Simulation summary

HSE06 gives Sr2RuH6 (Fm-3m) a calculated band gap of 3.7 eV.

BLYP predicts that NaAgCd<sub>4</sub>Ga<sub>2</sub>Se<sub>8</sub> (Pm, monoclinic) has a calculated band gap of 0.7 eV.

HSE06 predicts that BaCuBSe<sub>3</sub> (C2/m, monoclinic) (at 6 gigapascals) has a calculated band gap of 1.3 eV.

LDA predicts that Ni<sub>2</sub>AlSi<sub>2</sub> (P-3m1, trigonal) has a calculated band gap of 0.0 eV.

HSE06 gives BaCuZn<sub>2</sub> (R-3m, rhombohedral) a calculated band gap of 0.0 eV.

WC gives full-Heusler TaFe<sub>2</sub>Al (at 8 gigapascals) a calculated band gap of 0.3 eV.

LAK predicts that Ag<sub>4</sub>S<sub>3</sub>O<sub>3</sub> (P1, triclinic) has a calculated band gap of 0.3 eV.

AM05+SOC predicts that MoWRh<sub>6</sub> (P-6m2, hexagonal) has a calculated band gap of 0.0 eV.

PBEsol gives K2NiF4-type Ba<sub>2</sub>SnO<sub>4</sub> (uniaxial strain ε = -1% along [001]) a calculated band gap of 2.8 eV.

PBEsol+DMFT gives K<sub>2</sub>TiWN<sub>4</sub> (I-4, tetragonal) a calculated band gap of 2.8 eV.

HSE06 gives B4 MgSe (uniaxial strain ε = +1.5% along [11-20]) a calculated band gap of 3.6 eV. In the lab, unstrained MgSe (zinc blende, F-43m) shows a band gap of 4.05 eV (300 K).

HSE06 predicts that CaNi<sub>2</sub>InZn<sub>2</sub> (P-3m1, trigonal) has a calculated band gap of 0.0 eV.

HSE06 gives Cu<sub>2</sub>SnSTe<sub>2</sub> (Cmc2<sub>1</sub>, orthorhombic) a calculated band gap of 0.6 eV.

HSE06@PBE predicts that WSTe (R3m, rhombohedral) has a calculated band gap of 1.0 eV.

MGGAC predicts that BAl<sub>2</sub>InN<sub>3</sub>P (Amm2, orthorhombic) has a calculated band gap of 0.8 eV.

HSE06 predicts that CsLiPdO<sub>2</sub> (C2/m, monoclinic) has a calculated band gap of 2.4 eV.